Calculated properties

When SnZn4SiO8 (#10) is calculated with PBE, the lattice parameter a is 5.106 Å, the b is 3.016 Å, the unit cell dimension c is 9.726 Å, the volumetric mass density is 5.950 g/cc, the average nearest-neighbor distance ⟨dNN⟩ is 1.937 Å and the conventional unit-cell parameter β is 92.38 deg.

We ran rev-vdW-DF2 on Sn2TiS3Se3 (#156) and found that its lattice parameter a is 3.669 Å, its unit cell dimension c is 17.89 Å, its volumetric mass density is 4.922 g/cc and its average nearest-neighbor distance ⟨dNN⟩ is 2.602 Å.

We ran PBE on β1-ZnNi and found that its density of electronic states g(E) within roughly 0.2 eV on either side of the Fermi level is 0.297 states/eV per atom.

We ran PBEsol on AlCoIrNb (#99) (remark: doubtful) and found that its mean Fermi velocity ⟨vF⟩ is 4.510 10⁵ m/s and its c-axis Drude plasma frequency is 5.645 eV.